Computed values

Q: What does ωB97X-D3(BJ) give for the gas-phase reaction C6H5NH2 + cyclo[NHSiH2NHSiH2] → C6H5NHSiH2NHSiH2NH2 (second reactant: a molecular model of a silazane ring of two Si; surface modeled: silicon nitride)?
A: The Hirshfeld charge on the Si at the reaction site in the product is 0.41 e.

Task: estimate the ωB97X-D3(BJ) result for the gas-phase reaction CH3C(O)OH + cyclo[NHSiH2NHSiH2] → CH3C(O)OSiH2NHSiH2NH2 (second reactant: a molecular model of a silazane ring of two Si; surface modeled: silicon nitride).
Answer: Hirshfeld charge on the Si at the reaction site in the product 0.44 e

Q: What does ωB97X-D3(BJ) give for the gas-phase insertion SiHCl3 + SiCl2 → SiHCl2SiCl3?
A: The Hirshfeld charge on the Si at the reaction site in the product is 0.25 e.

Task: estimate the ωB97X-D3(BJ) result for the gas-phase reaction SiCl3(CH2CH2CH3) + cyclo[OSiH2OSiH2OSiH2] → SiCl2(CH2CH2CH3)(OSiH2OSiH2OSiH2Cl) (second reactant: a molecular model of a siloxane ring of three Si; surface modeled: silica).
Answer: Hirshfeld charge on the Si at the reaction site in the product 0.43 e